Crystal & Case & Theory & Remark & Fermi-contact term A_iso for Ge-73, atom of highest spin density, q = -1 [MHz] \\
\hline
P replacing one Ge atom near the interface of the GeO₂/Ge(001) stack after H addition & distance from interface 1 into the Ge: 3.6 Å & HSE06 hybrid DFT & one site in one model; the passivant doesn't stay bonded at the defect; this method missed its lab check & -316.8 \\